Simulation summary

At the rev-vdW-DF2 level, solid Pd(C5H7O2)2 (crystalline molecular solid, P21/c symmetry, primitive-cell Z = 2) (remark: this method missed its lab check on differences between like compounds; probably too high, as the crystal has no thermal expansion or disorder) shows an entropy change on sublimation at 298 K and 1 bar of 235 J/(mol K). At the r2SCAN+rVV10//rev-vdW-DF2 level, SiH3N(CH3)2 adsorbed on Ni/Si-terminated NiSi(111) (remark: the same calculation in rev-vdW-DF2 missed its lab check on binding energies; some starts fell apart, so it may be short-lived) shows a harmonic free energy of adsorption at 10 Pa and 200 °C of 0.03 eV, a harmonic free energy of adsorption at 10 Pa and 300 °C of 0.31 eV and a harmonic free energy of adsorption at 10 Pa and 400 °C of 0.58 eV. At the r2SCAN level, an O atom (bonded to 3 Ga; 3.04 Å from the defect) at an O vacancy (charge 0; the missing O was bonded to 1 In, 1 Ga and 1 Zn; nearest metals In at 1.6 Å, Ga at 1.7 Å, Zn at 2.2 Å, Zn at 3.0 Å and Ga at 3.6 Å) in non-crystalline InGaZnO4 (remark: such values missed their lab check; a learned potential made the glass) shows an oxygen-17 quadrupolar coupling C_Q of 6.23 MHz and an EFG asymmetry parameter η of 0.36. At the HSE06 (partly with r2SCAN force constants) + T-matrix and Boltzmann transport level, F_i in zinc-blende boron nitride (N_defect = 1e20 cm^-3, charge state +1, free-carrier scattering omitted) (remark: the same calculation in r2SCAN missed its lab check on dopants that give free carriers; the defect's scattering is probably a little low; from a small supercell, whose images affect the defect strongly) shows a lattice contribution to thermal conductivity at room temperature including boundary scattering with Lb = 20 nm of 60.1 W m-1 K-1, a lattice contribution to thermal conductivity at room temperature including boundary scattering with Lb = 100 nm of 158 W m-1 K-1 and a lattice contribution to thermal conductivity at room temperature including boundary scattering with Lb = 1000 nm of 315 W m-1 K-1. At the r2SCAN on r2SCAN+rVV10 geometries level, an N atom (in C6H18HfN3; bonded to 2 C and Hf; one of 3 alike) of the adsorbed product of the step S-H* + Hf(NMe2)4 → S-Hf(NMe2)3* + HNMe2 on zinc-blende ZnS(110), with one H2S for each top Zn, a third of them split into SH and H (coverage 0.82 × 10¹⁴ cm⁻²) (remark: the surface is metastable, as it has a lower form; the product may have lower forms) shows a net Bader charge of the nitrogen atom in the ground state of -1.28 e, a Bader charge of N with the core hole (hole charge included) of -1.20 e, a Bader electron gain ΔN of the adsorbate in response to core ionization (overestimates the transferred charge) of 0.15 and an initial-state N 1s CLS range over like atoms (max − min) of 0.29 eV. At the B3LYP-D4/C-PCM level, the second transition state in the aqueous cleavage of the Ge-Cl bond of Ge(OH)3-Cl by HF (3 further explicit waters, etchant at 1 mol/L, associative path; at this point: H transfer) shows a Ge–Cl_LG distance (LG: leaving group) of 2.202 Å and a magnitude of the imaginary vibrational frequency of 537 1/cm. According to transition-state theory on HSE06-D3(BJ)//r2SCAN+rVV10 with a ωB97M-V cluster correction, the etch step (*O)3Si(SH) + H2O(g) → (*O)3Si(OH) + H2S(g) (H2O replacing SH) on α-cristobalite SiO2(101) with 4.9 single silanols per nm² (1.63 nm² cell) (remark: r2SCAN+rVV10 missed its lab check on barriers; a higher saddle may lie on the way) has a log₁₀[r(1 Torr, 250 °C)/s⁻¹] for reaction from the gas phase (r per free site) of -5.1, a log₁₀[r(1 Torr, 600 °C)/s⁻¹] for reaction from the gas phase (r per free site) of -2.2, a log10 of the elementary-step rate constant in s⁻¹ from the adsorbed state at T = 25 °C of -10.7, a log10 of the elementary-step rate constant in s⁻¹ from the adsorbed state at T = 250 °C of -0.8 and a log10 of the elementary-step rate constant in s⁻¹ from the adsorbed state at T = 600 °C of 4.5. At the r2SCAN level, a freestanding [001]-oriented nanowire, 0.82 nm in diameter, of titanium monosilicide [Pnma] (18 atoms per unit cell, composition Ti9Si9, T = 300 K, transport along the wire axis) (remark: not checked against measurements; magnetic here, unlike the bulk, perhaps spuriously; very sensitive to the Fermi level; a lower magnetic state may have been missed) shows a ballistic conductance at -0.2 eV relative to the Fermi level of 2.52 G₀, a ballistic conductance at -0.1 eV relative to the Fermi level of 1.85 G₀, a ballistic conductance at +0.1 eV relative to the Fermi level of 2.01 G₀ and a ballistic conductance at +0.2 eV relative to the Fermi level of 2.79 G₀. At the harmonic transition-state theory on r2SCAN+rVV10//rev-vdW-DF2 level, the decomposition of surface-bound Al(CH3)3I to surface-bound Al(CH3)3 and iodine adatom on Mo(110) (remark: the same calculation in rev-vdW-DF2 missed its lab check on barriers; an adsorbate has partly split; a pose with a barely broken bond is lower; further bonds break past the saddle) shows a 200 °C forward rate constant, log10(k/s⁻¹) of 12.6, a 300 °C forward rate constant, log10(k/s⁻¹) of 12.7 and a 400 °C forward rate constant, log10(k/s⁻¹) of 12.7. At the HSE06 on r2SCAN geometries level, a Ga atom (bonded to 4 O at 1.82 to 1.89 Å) in amorphous Ga-Zn oxide (Ga:Zn = 5:1) (defect-free, quenched sample 1) (remark: such values missed their lab check; a learned potential made the glass) shows a C_Q(⁷¹Ga) of -17.3 MHz. At the PBE0-D3(BJ) level, the gas-phase reaction RuCl4 → RuCl3 + Cl (remark: a ground state's spin is unsure) shows a Ru-Cl bond distance to the departing ligand in the reactant complex of 2.170 Å, a total Wiberg-Mayer bond index to the leaving ligand of 0.92, a relaxed force constant (1/compliance constant) of the scissile bond of 290 N/m, a q_Bader(leaving ligand) in the reactant of -0.33 e and an unrelaxed electronic dissociation energy of 308 kJ/mol. At the rev-vdW-DF2 level, O2 adsorbed on Rh(111) (remark: this method missed its lab check; some starts fell apart, so it may be short-lived) shows an E_ads (negative if bound) of -1.70 eV and a ΔE_form (ref. H2O(g) and H2(g)) of 3.15 eV.